Simulation summary

GaP, antisite Ga on the P sublattice (Ga_P), spin state with total moment 1 μB for defect charge -1 and 0 μB for defect charge -2
functional: HISS
remark: this method missed its lab check
(-1/-2) charge transition level above the VBM: 1.41 eV
(-1/-2) charge transition level below the CBM: 1.13 eV

HfZrO4 (Pc), interstitial O, net spin 0 μB at charge +2 and 1 μB at charge +1, in a metastable form at charge +1
functional: HSE06 hybrid DFT
remark: one charge is never the lowest (negative U)
(+2/+1) charge transition level above the VBM: 1.53 eV
(+2/+1) charge transition level below the CBM: 4.09 eV

Si2CN4 (Aea2, No. 41), H atom occupying a N lattice site (H_N), site 8b, first coordination shell 1 × C, average site–C distance 1.21 Å
functional: DD-RSH-CAM
remark: a charge may not be stable; the carriers may be the host's own
(-2/-3) charge transition level above the VBM: 7.14 eV
(-2/-3) charge transition level below the CBM: 0.32 eV
(-3/-4) charge transition level above the VBM: 7.16 eV
(-3/-4) charge transition level below the CBM: 0.30 eV

Ge, S-vacancy complex (V_Ge–S_Ge), spin state with total moment 1 μB for defect charge -1 and 0 μB for defect charge -2
functional: DD-r²SCAN
remark: less sure for a partly filled level; depends on the cell's size
(-1/-2) charge transition level above the VBM: 0.44 eV
(-1/-2) charge transition level below the CBM: 0.26 eV

Ti_i in amorphous Si3N4, average of the lowest-energy sites of the cells
functional: HSE06 on r²SCAN geometries
remark: not checked against measurements; a learned potential made the glass; the guest binds to a flaw of the glass in some cells; charge or spin leaves the guest in some cells; this method may prefer other sites
(+3/+2) charge transition level above the VBM: 1.73 eV
(+2/+1) charge transition level above the VBM: 1.74 eV

diamond cubic Si (Fd-3m), Bi on Si's site next to interstitial Si, net spin 0 μB at charge +1 and 1 μB at charge 0, in a metastable form at charge +1
functional: r2SCAN meta-GGA
remark: it has rearranged away from the named sites; this method missed its lab check
(+1/0) charge transition level above the VBM: 0.09 eV
(+1/0) charge transition level below the CBM: 0.69 eV

hexagonal La2O3 (P-3m1, No. 164), Co atom occupying a La lattice site (Co_La), spin state with total moment 4 μB for defect charge 0 and 3 μB for defect charge -1
functional: HISS
remark: this method missed its lab check
(0/-1) charge transition level above the VBM: 2.32 eV
(0/-1) charge transition level below the CBM: 3.57 eV

2H-MoTe2 (monolayer, free-standing), defect: CH3_Te
functional: r²SCAN+rVV10
remark: the same atoms are lower as another defect; such values missed their lab check
(-1/-2) charge transition level above the VBM: 1.77 eV
(-1/-2) charge transition level below the CBM: -0.60 eV
defect level ε(-1/-2) with respect to the vacuum level: -3.30 eV

α-quartz SiO2 (P3_221, No. 154), Li–B complex (Li_i–B_Si), global-minimum configuration found for each charge state
functional: HSE06 hybrid DFT
remark: not checked against measurements
(+1/0) charge transition level above the VBM: 0.78 eV

4H-SiC, C–C complex (C_i–C_Si), global-minimum configuration found for each charge state
functional: HSE06 hybrid DFT
remark: not checked against measurements
(+2/+1) charge transition level above the VBM: 1.11 eV
pressure coefficient of the (+2/+1) charge transition level with respect to the valence band edge: 1 meV/GPa
pressure derivative of the (+2/+1) level depth below the conduction-band minimum: 1 meV/GPa

AlN, Cr atom occupying an Al lattice site (Cr_Al), spin state with total moment 3 μB for defect charge 0 and 4 μB for defect charge -1
functional: HISS
remark: this method missed its lab check
(0/-1) charge transition level above the VBM: 3.86 eV
(0/-1) charge transition level below the CBM: 2.76 eV

sinoite (Si2N2O), Cr atom occupying a Si lattice site (Cr_Si), spin state with total moment 3 μB for defect charge -3 and 4 μB for defect charge -4
functional: DD-r²SCAN
remark: one charge is never the lowest (negative U); the same atoms are lower as another defect; the spin is unsure; an unsure charge correction
(-3/-4) charge transition level above the VBM: 6.95 eV
(-3/-4) charge transition level below the CBM: 1.10 eV

GaN, N–H complex (N_i–H_i), spin state with total moment 1 μB for defect charge +1 and 0 μB for defect charge 0
functional: HSE06 hybrid DFT
(+1/0) charge transition level above the VBM: 1.73 eV
(+1/0) charge transition level below the CBM: 1.49 eV

HfSiO4 (I4_1/amd, No. 141), Gd atom occupying a Si lattice site (Gd_Si)
functional: G0W0 from r²SCAN + r²SCAN relaxation energies
remark: a charge may not be stable; the host's gap may be too narrow; the carriers probably lie mostly on the host's atoms; not converged with the cell's size; not checked against measurements; 4f levels left out
(+2/+1) charge transition level above the VBM: 0.82 eV

monoclinic HfO2, F–Ca complex (F_i–Ca_Hf), spin state with total moment 1 μB for defect charge -2 and 0 μB for defect charge -3, metastable form of the defect at charge -2
functional: DD-r²SCAN
remark: one charge is never the lowest (negative U)
(-2/-3) charge transition level above the VBM: 2.32 eV
(-2/-3) charge transition level below the CBM: 4.26 eV

Ge4Se3S (P-1), Ta on Ge's site, an ordered alloy, on the 2i site with 1 S + 2 Se neighbours at a mean 2.53 Å
functional: r²SCAN+rVV10 with HSE06 band edges
remark: spin-orbit coupling matters here, and is left out; less sure for a partly filled d or f shell; a charge may not be stable
(+3/+2) charge transition level above the VBM: 0.08 eV
(+3/+2) charge transition level below the CBM: 1.38 eV
(-1/-2) charge transition level above the VBM: 1.27 eV
(-1/-2) charge transition level below the CBM: 0.19 eV